Computed values

DFT (r2SCAN) run on RbVO2(SO4)·3H2O (space group P21) finished: electron mass 2° off the a-axis = 2.2 m_e, conduction-band effective mass along b = 28 m_e, m_e* (2° from c*) = 49 m_e
DFT (r2SCAN) run on SnHfO4 (space group I41md, tetragonal) finished: effective mass of electrons in the (001) plane = 0.40 m_e, m_e* along c = 0.29 m_e
r2SCAN+U run on Sr2MnO6H6 (space group P21/c, monoclinic) finished: electron mass 6° off the a-axis = 0.43 m_e, electron effective mass perpendicular to that direction = 0.44 m_e
r2SCAN+rVV10 run on SnInO2F (space group P4mm, tetragonal) finished: effective mass of electrons in the (001) plane = 0.47 m_e, m_e* along c = 0.35 m_e
r2SCAN+rVV10 run on C12H32N2O9 (space group C2) finished: electron effective mass at 17° from the c axis = 2.6 m_e, effective mass of conduction electrons along a direction inclined 17° to the reciprocal lattice vector a* = 4.0 m_e, conduction-band effective mass along b = 10 m_e
r2SCAN+rVV10 run on ScLiCs2I6 (space group P-3m1, trigonal) finished: effective mass of electrons in the (001) plane = 3.0 m_e, m_e* along c = 2.6 m_e
r2SCAN+rVV10 run on PbSe (space group P63mc, hexagonal) finished: effective mass of electrons in the (001) plane = 0.21 m_e, m_e* along c = 0.15 m_e; vs experimental value: PbSe (Fm-3m): electron mass = 0.07 m_e (300 K)
r2SCAN+rVV10 run on K2PbCeS4 (space group P2/m) finished: conduction-band effective mass along b = 6.3 m_e
r2SCAN+rVV10 run on C14H10N4O3 (space group P-1) finished: m_e* at 27° from [1−1−1] = 6.4 m_e, m_e* at 19° from [101] = 8.9 m_e, effective mass of electrons at an angle of 15° to the crystallographic b axis = 16 m_e
r2SCAN+rVV10 run on La9Sb16Br3 (space group P63/m, hexagonal) finished: effective mass of electrons in the (001) plane = 3.2 m_e, m_e* along c = 0.27 m_e
DFT (r2SCAN) run on AlNa3F7 (space group P-1, triclinic) finished: [111]-direction electron mass = 12 m_e
r2SCAN+U run on PdFe2MgO6 (space group R3, rhombohedral) finished: effective mass of electrons in the (001) plane = 4.0 m_e, m_e* along c = 2.9 m_e
r2SCAN+rVV10 run on AlKBr4 (space group Pnna, orthorhombic) finished: effective electron mass in the a direction = 0.38 m_e, conduction-band effective mass along b = 0.40 m_e, m_e* along c = 0.40 m_e
r2SCAN+rVV10 run on HfCl2F2 (space group P2/c, monoclinic) finished: m_e* at 13° from [101] = 1.6 m_e, m_e* at 9° from [10−1] = 3.8 m_e, conduction-band effective mass along b = 4.3 m_e
r2SCAN+rVV10 run on SnInRbBr6 (space group P312, trigonal) finished: effective mass of electrons in the (001) plane = 0.97 m_e, m_e* along c = 0.71 m_e
r2SCAN+U run on KCrC2O6 (space group R-3, rhombohedral) finished: effective mass of electrons in the (001) plane = 2.8 m_e